First-principles data

## Ag2AlBSe4 (space group I-4)
PET-OMAD-S (machine-learned potential) results
remark: without LO-TO splitting
maximum zone-center phonon frequency (no LO-TO splitting): 536 cm-1

## ordered In0.125Ga0.5Al0.375N (space group R3m, no. 160)
DFT (r2SCAN) results
remark: without LO-TO splitting
maximum zone-center phonon frequency (no LO-TO splitting): 827 cm-1

## Li6AgAuO2 (space group P-6m2)
DFT (r2SCAN) results
remark: without LO-TO splitting
maximum zone-center phonon frequency (no LO-TO splitting): 702 cm-1

## SrAg2Se2 (space group P-3m1, no. 164)
PET-OMAD-S (machine-learned potential) results
remark: without LO-TO splitting
maximum zone-center phonon frequency (no LO-TO splitting): 164 cm-1